First-principles data

HSE06 hybrid DFT predicts that the (V_C + Sn_C) complex in cubic diamond (C) (charge +1, spin 1/2, about C2h symmetry, nucleus: C with 4 C at 1.51 to 1.55 Å, 1.51 Å from the atom with the most spin, mean of 2 alike) has a smallest-magnitude principal value of the ¹³C hyperfine tensor of -7.42 MHz, a ¹³C hyperfine principal value A_2 (intermediate in magnitude) of -9.28 MHz, a largest-magnitude principal value of the ¹³C hyperfine tensor of -10.1 MHz and a core contribution to A_iso(¹³C) of 0.56 MHz. HSE06 hybrid DFT predicts that the (C_i + Sc_Si) complex in 4H-SiC (4H polytype, charge -2, spin 1/2, on the quasi-cubic site of Si, about Cs symmetry, nucleus: C with 1 C at 1.39 Å, 2 Si at 1.73 to 1.86 Å and 1 Sc at 2.11 Å, part of the defect and with the most spin, mean of 2 alike) has a smallest-magnitude principal value of the ¹³C hyperfine tensor of -10.5 MHz, a ¹³C hyperfine principal value A_2 (intermediate in magnitude) of -11.6 MHz, a largest-magnitude principal value of the ¹³C hyperfine tensor of 62.8 MHz and a core contribution to A_iso(¹³C) of -27.4 MHz. HSE06 hybrid DFT predicts that the (H_i + C_O) complex in o-HfO2 in Pca21 (charge 0, spin 1/2, on the O site with 3 Hf at a mean 2.10 Å, about C1 symmetry, nucleus: C with 1 H at 1.10 Å and 3 Hf at 2.14 to 2.29 Å, part of the defect and with the most spin) (remark: this charge is never the stable one; the electron may be partly the host's own) has a smallest-magnitude principal value of the ¹³C hyperfine tensor of -22.5 MHz, a ¹³C hyperfine principal value A_2 (intermediate in magnitude) of -24.4 MHz, a largest-magnitude principal value of the ¹³C hyperfine tensor of 165 MHz and a core contribution to A_iso(¹³C) of -70.8 MHz. HSE06 hybrid DFT gives Be on Al's site next to C on N's site in wurtzite AlN in P63mc (charge +1, spin 1/2, about Cs symmetry, nucleus: C with 1 N at 1.53 Å, 1 Be at 1.85 Å and 3 Al at 1.94 to 2.23 Å, part of the defect and with the most spin) (remark: this charge is never the stable one) a smallest-magnitude principal value of the ¹³C hyperfine tensor of -12.3 MHz, a ¹³C hyperfine principal value A_2 (intermediate in magnitude) of -13.3 MHz, a largest-magnitude principal value of the ¹³C hyperfine tensor of 145 MHz and a core contribution to A_iso(¹³C) of -59.3 MHz. HSE06 hybrid DFT gives the (Si_Hf + C_O) complex in ZrHfO4 in Pc (polar orthorhombic phase, Hf and Zr in alternate (001) planes, charge -1, spin 1/2, on the O site with 2 Hf and 2 Zr at a mean 2.19 Å, about C1 symmetry, nucleus: C with 1 Si at 1.87 Å, 2 Zr at 2.33 to 2.44 Å and 1 Hf at 2.35 Å, part of the defect and with the most spin) (remark: this charge is never the stable one) a smallest-magnitude principal value of the ¹³C hyperfine tensor of -1.46 MHz, a ¹³C hyperfine principal value A_2 (intermediate in magnitude) of -4.05 MHz, a largest-magnitude principal value of the ¹³C hyperfine tensor of 178 MHz and a core contribution to A_iso(¹³C) of -70.4 MHz. HSE06 hybrid DFT gives the (H_i + C_B) complex in h-BN (at the measured lattice, charge +1, spin 1/2, about C3v symmetry, nucleus: C with 1 H at 1.20 Å and 3 N at 1.43 Å, part of the defect, 1.2 Å from the atom with the most spin) (remark: this charge is never the stable one) a smallest-magnitude principal value of the ¹³C hyperfine tensor of -20.0 MHz, a ¹³C hyperfine principal value A_2 (intermediate in magnitude) of -20.0 MHz, a largest-magnitude principal value of the ¹³C hyperfine tensor of 25.2 MHz and a core contribution to A_iso(¹³C) of -12.9 MHz.